Simulation summary

formula & symmetry & case & theory & net Bader charge on Na in the ground state [e] \\
\hline
CaF2 & Fm-3m & Na on Ca's site next to interstitial H, charge 0, atom: Na with 1 H at 2.18 Å and 8 F at 2.20 to 2.55 Å, part of the defect & r2SCAN & 0.90 \\